Calculated properties

| formula | space group | system | functional | remark | result |
|---|---|---|---|---|---|
| CoRh(11$\bar{2}$0) surface | R$\bar{3}$m, rhombohedral | 4.0 Å slab | PBE | - | density of states within about 0.2 eV of the Fermi energy 1.620 states/eV per atom; spin polarization near E$_{F}$ -33.74 %; maximum spin magnetic moment on a single atom 2.091 μ_B |
| Ag | Fm-3m | (111) surface, 14.0 Å film | SCC-DFTB (tight binding) | - | density of states within about 0.2 eV of the Fermi energy 0.349 states/eV per atom |
| Al$_{3}$Co(111) surface | Pm$\bar{3}$m, cubic | 8.7 Å slab | PBE | - | density of states within about 0.2 eV of the Fermi energy 0.552 states/eV per atom |
| Cu$_{5}$Au | - | film with its surfaces parallel to the (001) planes, film thickness ~13 Å, {111}-oriented with respect to the parent cubic axes | PBE | - | density of states within about 0.2 eV of the Fermi energy 0.308 states/eV per atom |
| delta-Ni$_{2}$Al$_{3}$(0001) surface | - | 9.8 Å slab | r2SCAN | - | density of states within about 0.2 eV of the Fermi energy 0.228 states/eV per atom |
| NiRu$_{2}$Si$_{6}$(100) surface | Immm, orthorhombic | 7.7 Å slab | r2SCAN | - | density of states within about 0.2 eV of the Fermi energy 0.367 states/eV per atom |
| CoSi2 | - | (111) film, about 12 Å thick, with W for the outermost Si | PBE | - | density of states within about 0.2 eV of the Fermi energy 0.497 states/eV per atom; spin polarization near E$_{F}$ 37.35 % |
| Y$_{2}$C electride | R$\bar{3}$m, rhombohedral | - | r2SCAN+rVV10 | - | density of states within about 0.2 eV of the Fermi energy 0.774 states/eV per atom; average Fermi velocity 2.290 10⁵ m/s |
| CoFe$_{3}$(010) surface | Cmmm, orthorhombic | 6.0 Å slab | PBEsol | - | density of states within about 0.2 eV of the Fermi energy 0.937 states/eV per atom; spin polarization near E$_{F}$ -57.45 %; maximum spin magnetic moment on a single atom 2.739 μ_B |
| CdI2-type FeBr$_{2}$ | - | nanosheet, 1L nanosheet | LDA | - | density of states within about 0.2 eV of the Fermi energy 1.256 states/eV per atom; spin polarization near E$_{F}$ -100 %; maximum spin magnetic moment on a single atom 3.329 μ_B |
| Nb$_{2}$CS$_{2}$ | R$\bar{3}$m, rhombohedral | - | r2SCAN | - | density of states within about 0.2 eV of the Fermi energy 0.307 states/eV per atom |
| BaIn4 | - | (100) film, about 7 Å thick | PBE | doubtful | density of states within about 0.2 eV of the Fermi energy 0.726 states/eV per atom |
| Ta$_{2}$HfC$_{3}$(001) surface | I4/mmm, tetragonal | 13.5 Å slab | rev-vdW-DF2 | - | density of states within about 0.2 eV of the Fermi energy 0.330 states/eV per atom |
| Al(10$\bar{1}$1) surface | R$\bar{3}$m, rhombohedral | 17.5 Å slab | r2SCAN+D4 | - | density of states within about 0.2 eV of the Fermi energy 0.245 states/eV per atom |
| CuRu3 | Pm-3m | (111) surface, 6.5 Å film | PBE | - | density of states within about 0.2 eV of the Fermi energy 1.360 states/eV per atom; spin polarization near E$_{F}$ 6.88 %; maximum spin magnetic moment on a single atom 0.528 μ_B |
| RuMoN$_{2}$ | P6$_{3}$/mmc, hexagonal | - | PW91 | - | density of states within about 0.2 eV of the Fermi energy 0.760 states/eV per atom |
| AuPd$_{2}$Mn$_{3}$(010) surface | Cmmm, orthorhombic | 18.1 Å slab | PBEsol | - | density of states within about 0.2 eV of the Fermi energy 0.674 states/eV per atom; spin polarization near E$_{F}$ -54.45 %; maximum spin magnetic moment on a single atom 4.115 μ_B |
| Mg3Au | P63/mmc | - | PBE | - | density of states within about 0.2 eV of the Fermi energy 0.311 states/eV per atom |
| NiCuAl | I4mm | (100) surface, 5.8 Å film | LDA | doubtful | density of states within about 0.2 eV of the Fermi energy 0.486 states/eV per atom |
| GaAlIn3N2Sb3 | Cm, no. 8 | - | PBE | - | density of states within about 0.2 eV of the Fermi energy 0.177 states/eV per atom |
| CuZrSiAs(100) surface | P4/nmm, tetragonal | 5.5 Å slab | LDA | - | density of states within about 0.2 eV of the Fermi energy 0.653 states/eV per atom |
| Al$_{2}$NiRu | - | film with its surfaces parallel to the (110) planes, thickness of about 10 Å, with substitution of the outermost Al by Ge | PBEsol | - | density of states within about 0.2 eV of the Fermi energy 0.348 states/eV per atom |
| γ-MoC | P-6m2 | (11-20) surface, 8.7 Å film | r2SCAN | - | density of states within about 0.2 eV of the Fermi energy 0.420 states/eV per atom |
| B20 PtAl | P213 | (001) surface, 7.4 Å film | r2SCAN | - | density of states within about 0.2 eV of the Fermi energy 0.324 states/eV per atom |
| Si$_{3}$C(11$\bar{2}$0) surface | R3m, rhombohedral | 6.6 Å slab | PBEsol | - | density of states within about 0.2 eV of the Fermi energy 0.339 states/eV per atom |
| rock-salt LaS | Fm-3m | - | PBEsol | - | density of states within about 0.2 eV of the Fermi energy 0.547 states/eV per atom; average Fermi velocity 7.217 10⁵ m/s |
| TiS | - | (10-10) film, about 8 Å thick, with Te for the outermost S | RPBE | - | density of states within about 0.2 eV of the Fermi energy 0.939 states/eV per atom; spin polarization near E$_{F}$ 22.19 %; maximum spin magnetic moment on a single atom 0.529 μ_B |
| YAl2Ge2 | P-3m1 | (11-20) surface, 4.2 Å film | LDA | - | density of states within about 0.2 eV of the Fermi energy 0.474 states/eV per atom |
| TiSi(100) surface | Cmmm, orthorhombic | 7.2 Å slab | PBEsol | - | density of states within about 0.2 eV of the Fermi energy 0.683 states/eV per atom |
| ZrSb | - | (001) film, about 8 Å thick | r2SCAN | - | density of states within about 0.2 eV of the Fermi energy 0.449 states/eV per atom |
| NiAl5 | C2/m | (100) surface, 6.7 Å film | r2SCAN | - | density of states within about 0.2 eV of the Fermi energy 0.459 states/eV per atom |
| PbSi$_{5}$(11$\bar{2}$0) surface | P3m1, trigonal | 4.0 Å slab | LDA | - | density of states within about 0.2 eV of the Fermi energy 0.547 states/eV per atom |